Co₂Cu₃Al₂ (112̄0) [R3m] (5.2 Å thick) was studied in r²SCAN (remark: doubtful), where its spin polarisation near the Fermi level equals -24.01 %.
Within rev-vdW-DF2, lead on the magnesium site (Pb_{Mg}) in antiperovskite MgCo₃C [Pm3̄m] (1 of 8 replaced) is found to have a spin polarisation near the Fermi level of -19.64 % and a largest spin moment on one atom of 0.339 μB.
Boron on the carbon site (B_{C}) in Cr₄AuGaC₂ [P6̄m2] (1 of 8 replaced) was studied in r2SCAN+rVV10 (remark: doubtful), where its spin polarisation near the Fermi level equals 28.96 %, its net spin moment of the cell equals 10.6 μB and its largest spin moment on one atom equals 2.065 μB.
Within BEEF-vdW, Pd substituting for Co in Co2ZnGe [P4/mmm] (1 in 16) is found to have a spin polarisation near the Fermi level of 11.30 %, a net spin moment of the cell of 3.595 μB and a largest spin moment on one atom of 0.415 μB.
Within rMS-RPBEl, a neutral C interstitial in CeCr2CSi2 [P4/mmm] (24-atom cell) is found to have a spin polarisation near the Fermi level of 7.94 %, a net spin moment of the cell of 5.948 μB and a largest spin moment on one atom of 1.041 μB.
Within GGA-PBEsol, gold on the copper site (Au_{Cu}) (next to 4 Cr and 8 Pt) in CrPt₄Cu₃ [C2/m] (1 of 12 replaced) (remark: doubtful: the average over energy may be far from the value at the Fermi level itself, and can even change the other way) is found to have a spin polarisation near the Fermi level of 27.77 %.
Within DFT-LDA, a slab cut parallel to the (100) plane of MnPd₂Ga (thickness ≈ 8 Å, indexed as {110} in the underlying tetragonal cell, In substituted for the outermost Ga) (remark: doubtful) is found to have a spin polarisation near the Fermi level of -17.82 %.
Tellurium on the sulfur site (Te_{S}) (site 2 of 8) in MoVSn₂S₈ [P3m1] (1 of 32 replaced) was studied in mBEEF (remark: doubtful: the average over energy may be far from the value at the Fermi level itself, and can even change the other way), where its spin polarisation near the Fermi level equals 25.32 %.
Within r²SCAN, iron on the copper site (Fe_{Cu}) in Pt₄Cu [C2/m] (1 of 6 replaced) is found to have a spin polarisation near the Fermi level of -5.23 %, a net spin moment of the cell of 7.336 μB and a largest spin moment on one atom of 3.551 μB.
Within GGA-PBEsol, FeRhCu₂ (100) [I4̄m2] (3.7 Å thick) (remark: doubtful) is found to have a spin polarisation near the Fermi level of 15.51 %.
Within r2SCAN+D3(BJ)-ATM, Hf substituting for V in paramontroseite VO2 [Pnma] (1 in 8) is found to have a spin polarisation near the Fermi level of 99.45 % and a net spin moment of the cell of 7 μB.
Within r2SCAN+rVV10, manganese on the cobalt site (Mn_{Co}) (site 1 of 3) in Ru₂RhCo₃Al₆ [P1] (1 of 9 replaced) (remark: doubtful) is found to have a spin polarisation near the Fermi level of -10.34 %, a net spin moment of the cell of 3.734 μB and a largest spin moment on one atom of 3.408 μB.